DFT results

compound & system & method & remark & result \\
\hline
6-layer stack of BN in Ab Bc Ca Bc Ca Ab stacking & stacking listed bottom to top, anions in uppercase & rev-vdW-DF2 with spin-orbit coupling & not checked against measurements & calculated VBM–CBM gap 4.04 eV \\
wurtzite AlN with Mg on 16.7% of the cation sites and Ge on 16.7% of the cation sites & stress-free, one quasi-random Al32Mg8Ge8N48 cell, uniform polarization reversal through the layered hexagonal structure & HSE06 on r2SCAN+rVV10 geometries & - & calculated VBM–CBM gap (at the transition state) 3.06 eV \\
layered hexagonal (held flat) GaN with Gd on 33.3% of the cation sites & clamped to the wurtzite phase's (0001) plane at +1% biaxial strain, one quasi-random Ga32Gd16N48 cell & HSE06 on r2SCAN+rVV10 geometries & this method missed its lab check; 4f levels left out & calculated VBM–CBM gap (counting any defect levels) 2.37 eV \\
polar Pca2₁ phase of Hf$_{0.5}$Zr$_{0.5}$O$_{2}$ with 3.12 cat.% Sr and 6.25 cat.% Ta & no applied stress, one SQS realization with cell contents Zr$_{15}$Hf$_{14}$Ta$_{2}$SrO$_{64}$ & r2SCAN+rVV10 & not checked against measurements & calculated VBM–CBM gap (counting any defect levels) 4.11 eV \\
tetragonal (P42/nmc) HfO2 with Si on 6.25% of the cation sites and Ti on 6.25% of the cation sites & stress-free, one quasi-random Hf28Si2Ti2O64 cell & r2SCAN+rVV10 & not checked against measurements; the tetragonal cell is distorted, and is tetragonal only on average & calculated VBM–CBM gap (counting any defect levels) 3.35 eV \\
hexagonal wurtzite AlN with a cation-site Ti fraction of 2.08% and an anion-site C fraction of 2.08% & zero pressure, single Al$_{47}$TiCN$_{47}$ SQS realization, lowest switching path found with all atoms free to move independently, 48 f.u. & HSE06 on r2SCAN+rVV10 geometries & - & calculated VBM–CBM gap (at the transition state) 4.80 eV \\
rock-salt ZnO with 8.33% Sc substitution and 4.17% compensating cation vacancies (both per cation site) & no applied stress, one SQS realization with cell contents Zn$_{42}$Sc$_{4}$O$_{48}$ & HSE06 on r2SCAN+rVV10 geometries & this method missed its lab check & calculated VBM–CBM gap (counting any defect levels) 3.12 eV \\
SrO in the rock-salt structure with Ba occupying 4 of the 16 Sr sites in the cell & one SQS supercell relaxed to zero stress, P1 symmetry & DD-PBE0 on r2SCAN+rVV10 geometries & not checked against measurements & calculated VBM–CBM gap 4.70 eV \\
rock-salt ZnO with 4.17% Si substitution and 4.17% compensating cation vacancies (both per cation site) & no applied stress, one SQS realization with cell contents Zn$_{44}$Si$_{2}$O$_{48}$ & DFT (r2SCAN) & the same calculation in HSE06 missed its lab check & calculated VBM–CBM gap (counting any defect levels) 1.74 eV \\
Ba:Hf$_{0.5}$Zr$_{0.5}$O$_{2}$ in the antipolar Pbca phase, 3.12 cation% Ba, with compensating V_O on 1.56% of O sites & film constrained in plane to the (111) net of the polar phase, biaxially strained by -2%, own lowest-energy orientation, alloy modeled by one Zr$_{16}$Hf$_{15}$BaO$_{63}$ SQS & HSE06 on r2SCAN+rVV10 geometries & not checked against measurements & calculated VBM–CBM gap (counting any defect levels) 5.53 eV \\
Y/Nb co-doped tetragonal HfO$_{2}$ (P42/nmc) with 6.25% Y and 6.25% Nb on the cation sites & film constrained in plane to the (001) net of the polar phase, biaxially strained by 0%, own lowest-energy orientation, alloy modeled by one Hf$_{28}$Y$_{2}$Nb$_{2}$O$_{64}$ SQS & r2SCAN+rVV10 & not checked against measurements & calculated VBM–CBM gap (counting any defect levels) 3.79 eV \\
Mg/Mo co-doped tetragonal ZrO$_{2}$ (P42/nmc) with 6.25% Mg and 6.25% Mo on the cation sites & no applied stress, one SQS realization with cell contents Zr$_{28}$Mg$_{2}$Mo$_{2}$O$_{64}$ & hybrid DFT (HSE06) & not checked against measurements; the tetragonal cell is distorted, and is tetragonal only on average & calculated VBM–CBM gap (counting any defect levels) 3.88 eV \\